First-principles data

Q: What does MS-PBEl give for Pd5Y2Si2 in #123 (remark: doubtful: it includes the strain energy of another functional's geometry)?
A: The ΔEf is -1.0 eV/atom.

Q: What does r2SCAN give for AlCr4Te8(001) in #216 (film thickness 5.5 Å)?
A: The workfunction is 5.3 eV.

Q: What does LDA give for a neutral vacancy on the zinc sublattice (VZn) (site 3 of 7) in Zn7S5Te2 in #8 (28-atom host supercell) (remark: doubtful: the moment doesn't fit the electron count, so bands are partly filled on this k-mesh)?
A: The total magnetic moment per cell is 0.610 Bohr magnetons and the max. atomic spin moment ms is 0.100 Bohr magnetons.

Q: What does SCAN+rVV10 give for SnPb2S2Te(10-10) in #164 (film thickness 7.4 Å)?
A: The ionization energy is 5.3 eV.

Q: What does PBEsol give for V2ZnO6(110) in #38 (film thickness 3.7 Å)?
A: The E_surf is 0.3 J m-2.

Task: estimate the PBEsol result for Co3WTi2Ge3 in #38.
Answer: D(E) averaged from about 0.4 eV below to about 0.4 eV above EF 0.828 states/eV per atom, spin polarization around the Fermi energy -3.10 % and max. atomic spin moment ms 0.359 Bohr magnetons

Task: estimate the BLYP result for a neutral vacancy on the aluminum sublattice (VAl) (next to 8 Al, 2 Mo, 1 Ta and 1 Ti) in Al8Mo2TaTi in #44 (36-atom host supercell).
Answer: D(E) averaged from about 0.4 eV below to about 0.4 eV above EF 0.581 states/eV per atom

Task: estimate the r2SCAN+SOC result for an iodine dopant on a tellurium site (ITe) in SnCu2MgTe4 in #111 (1 out of 16) (remark: doubtful: it includes the strain energy of another functional's geometry).
Answer: energy of substitution 0.1 eV

Q: What does BEEF-vdW give for a copper dopant on a palladium site (CuPd) (site 2 of 5) in Sn3Pd12Pt in #123 (1 out of 24)?
A: The computed energy gap between occupied and unoccupied states is 0.000 eV.

Q: What does PBEsol give for Zr2Ni2Ge3 in #63?
A: The min. optical phonon freq. at Γ (imag. as negative) is 63.44 cm⁻¹.

Q: What does HSE06 give for a phosphorus dopant on a tellurium site (PTe) in InTeS in #63 (1 out of 12)?
A: The D(E) averaged from about 0.4 eV below to about 0.4 eV above EF is 0.116 states/eV per atom.

Q: What does PBEsol give for CoTiSr2Ba2O8 in #38 (remark: doubtful: the average over energy may be far from the value at the Fermi level itself, and can even change the other way)?
A: The D(E) averaged from about 0.4 eV below to about 0.4 eV above EF is 0.326 states/eV per atom.